Simulation summary

## Ti2NbMo2 (space group R-3m)
r2SCAN results
quadrupole asymmetry parameter for molybdenum: 0.00
magnitude of the Mo quadrupole coupling constant: 1.36 MHz
highest pure quadrupole resonance frequency of molybdenum: 0.409 MHz

## magnesium cobalt sulfide (MgCo2S4) (space group #227)
r2SCAN results
quadrupole asymmetry parameter for sulfur: 0.00
magnitude of the S quadrupole coupling constant: 4.29 MHz
highest pure quadrupole resonance frequency of sulfur: 2.14 MHz